First-principles data

Task: estimate the BEEF-vdW against the same mixture result for LaY3P4 (R-3m) (compare: mixture).
Answer: energy in BEEF-vdW above the mixture of its competing phases 12 meV per atom

Q: What does BEEF-vdW against the same mixture give for BePdF₆ (C2) (compare: mixture)?
A: The energy in BEEF-vdW above the mixture of its competing phases is 55 meV per atom.

Q: What does BEEF-vdW against the same mixture give for ZrOs₂Si₂ (I4/mmm) (compare: mixture)?
A: The energy in BEEF-vdW above the mixture of its competing phases is 69 meV per atom.

Task: estimate the BEEF-vdW against the same mixture result for Mg₂RhH₆ (Fm-3m) (compare: mixture).
Answer: energy in BEEF-vdW above the mixture of its competing phases 89 meV per atom

Task: estimate the BEEF-vdW against the same mixture result for Pt₂AgAu (R-3m) (compare: mixture).
Answer: energy in BEEF-vdW above the mixture of its competing phases 22 meV per atom

Q: What does BEEF-vdW against the same mixture give for W₇Os₃B₂C₆ (P-6m2) (compare: mixture)?
A: The energy in BEEF-vdW above the mixture of its competing phases is 10 meV per atom.

Q: What does BEEF-vdW against the same mixture give for Ni₂Te (P-3m1) (compare: mixture)?
A: The energy in BEEF-vdW above the mixture of its competing phases is -6 meV per atom.

Task: estimate the BEEF-vdW against the same mixture result for Ti4Ga3 (P6/mmm) (compare: mixture).
Answer: energy in BEEF-vdW above the mixture of its competing phases 27 meV per atom

Task: estimate the BEEF-vdW against the same mixture result for CsCuH₂ (C2/c) (compare: mixture).
Answer: energy in BEEF-vdW above the mixture of its competing phases -6 meV per atom

Task: estimate the BEEF-vdW against the same mixture result for Rb2SF6 (Pc) (compare: mixture) (remark: relaxed again to a volume 10% larger than its try's).
Answer: energy in BEEF-vdW above the mixture of its competing phases 33 meV per atom